Computed values

According to vdW-DF-C09, Ga substituting for Pb (next to 4 Se and 2 Te) in Pb5SeTe4 (Fmmm) (1 in 15) (remark: doubtful: it includes the strain energy of another functional's geometry) has a substitution energy of 0.99 eV.

According to LAK, Zn substituting for In in Ir3In (Pm-3m) (1 in 8) (remark: doubtful: it includes the strain energy of another functional's geometry) has a substitution energy of -0.11 eV.

At the PBEsol level, In-site Zn (site 1 of 4) in orthorhombic Au2In2SnSb (Pmm2, no. 25) (1 in every 8 substituted) shows a substitution energy of 0.13 eV.

According to PBEsol, W-site Ta (site 1 of 3) in tetragonal W3MoO12 (P4, no. 75) (1 in every 6 substituted) has a substitution energy of -0.25 eV.

At the PBE+D3(BJ) level, Se-site Bi (site 1 of 2) in hexagonal NbSeTe (P-6m2, no. 187) (1 in every 12 substituted) shows a substitution energy of 1.82 eV.

According to PBE, Nb-site W (site 4 of 4) in monoclinic Nb6AsP5 (C2, no. 5) (1 in every 30 substituted) has a substitution energy of 1.08 eV.

According to SevenNet-0 (machine-learned potential), N-site P in rock salt HfN (1 in every 16 substituted) has a substitution energy of 2.81 eV.

According to r²SCAN, N-site S in orthorhombic Zr2CN (Pmmm, no. 47) (+3% biaxial strain in the (100) plane (cubic {110}), 1 in 8 substituted) has a substitution energy of 1.26 eV.

At the WC level, Si-site Ge in cubic Li15Si4 (I-43d, no. 220) (1 in every 8 substituted) (remark: doubtful: it includes the strain energy of another functional's geometry) shows a substitution energy of -0.50 eV.

At the vdW-DF level, Co-site Ni in hexagonal KCo2In9 (P6/mmm, no. 191) (1 in every 4 substituted) (remark: doubtful: it includes the strain energy of another functional's geometry) shows a substitution energy of -0.28 eV.

At the PBEsol level, C-site N (site 3 of 10) in monoclinic TiSiC2 (Cm, no. 8) (1 in every 20 substituted) (remark: doubtful: it includes the strain energy of another functional's geometry) shows a substitution energy of -3.16 eV.

According to MACE-MPA-0 (machine-learned potential), Si-site Ga in rhombohedral HfSiC2 (R3m, no. 160) (1 in every 7 substituted) has a substitution energy of 0.62 eV.

At the PBE level, Se-site As (site 1 of 2) in monoclinic Pt2SSe2Te (Pm, no. 6) (1 in every 8 substituted) (remark: doubtful: it includes the strain energy of another functional's geometry) shows a substitution energy of 0.26 eV.

At the PBE level, La substituting for Mg in MgZn2O3 (Cm) (1 in 6) (remark: doubtful: it includes the strain energy of another functional's geometry) shows a substitution energy of -0.36 eV.

According to PET-OMat-S (machine-learned potential), Ti-site vanadium (site 3 of 3) in monoclinic HfTi3C2N2 (Pm, no. 6) (1 in every 12 substituted) has a substitution energy of 1.25 eV.

At the PBE level, Se substituting for N (next to 3 Hf and 3 Ti) in HfTi2N3 (P-3m1) (1 in 12) (remark: doubtful) shows a substitution energy of 4.90 eV.

At the PET-OMat-S (machine-learned potential) level, Ca-site Sr in tetragonal CaPtSi3 (I4mm, no. 107) (1 in every 5 substituted) shows a substitution energy of 0.00 eV.

At the PET-OMAD-S+D3(BJ) (machine-learned potential) level, Mg-site In (7-fold site) in trigonal Mg3Sb2 (P-3m1, no. 164) (1 in every 27 substituted) shows a substitution energy of 0.73 eV.

At the PET-OMat-S (machine-learned potential) level, Ni-site Ga in tetragonal Fe2CoNi2 (I4/mmm, no. 139) (1 in every 10 substituted) shows a substitution energy of -0.70 eV.

At the r2SCAN+SOC level, Hf-site Zr in tetragonal Hf2Au (I4/mmm, no. 139) (-0.75% (001) epitaxial strain, dopant fraction 1/18) (remark: doubtful: it includes the strain energy of another functional's geometry) shows a substitution energy of 0.03 eV.

According to r²SCAN, S-site As in trigonal NbMoSSe3 (P3m1, no. 156) (1 in every 4 substituted) (remark: doubtful: it includes the strain energy of another functional's geometry) has a substitution energy of 2.02 eV.

At the LDA level, C-site P (site 1 of 3) in trigonal Ge2Si3C3Sn2 (P3m1, no. 156) (1 in every 9 substituted) shows a substitution energy of -0.23 eV.

At the PBEsol level, Ga substituting for Al in SrAlSi (P-6m2) (1 in 8) shows a substitution energy of -0.23 eV.

According to PBE, Mo substituting for Ta (7-fold site) in TaNbO5 (Pmm2) (1 in 4) has a substitution energy of 3.92 eV.